DFT results

trigonal NaLiH6PtO6 (P3) | r2SCAN | mean electron effective mass: 1.28 electron masses
triclinic KSnSeS2 (P1) | r2SCAN+D3(BJ) | mean electron effective mass: 0.60 electron masses
monoclinic Hf2Sn2Se3S5 (Cm) | r2SCAN+D3(BJ) | mean electron effective mass: 0.53 electron masses
tetragonal LiAlI4 (I-4) | mBJ | mean electron effective mass: 1.09 electron masses
tetragonal Li2ZnSnTe4 (I-42m) | HSE06 (remark: doubtful) | mean electron effective mass: 0.24 electron masses
tetragonal Ga6P3As2Sb (P-4m2) | PBEsol | mean electron effective mass: 0.06 electron masses
tetragonal AgBiF4 (I4_1/amd) | r2SCAN+SOC | mean electron effective mass: 1.51 electron masses
tetragonal K2Ca2PAs (P4mm) | LDA | mean electron effective mass: 0.27 electron masses
tetragonal Li2InAlS4 (I-42m) | r2SCAN | mean electron effective mass: 0.30 electron masses
monoclinic SnSi3Ge2N8 (Pm) | HSE06 | mean electron effective mass: 0.37 electron masses
hexagonal RbAlPH (P6_3mc) | r2SCAN | mean electron effective mass: 0.43 electron masses
orthorhombic Ba3SiO (Imma) | r2SCAN (remark: doubtful: the gap is so narrow that the bands may be inverted) | mean electron effective mass: 0.19 electron masses
monoclinic K6Ag2IBr3 (C2) | r2SCAN+D4 | mean electron effective mass: 0.80 electron masses
monoclinic Ca2AlGaSb2O10 (C2) | EV93 | mean electron effective mass: 0.42 electron masses
SrP2O6 (C2/m) | r2SCAN | mean electron effective mass: 0.48 electron masses
trigonal BaBiAsO6 (P312) | PBEsol | mean electron effective mass: 0.47 electron masses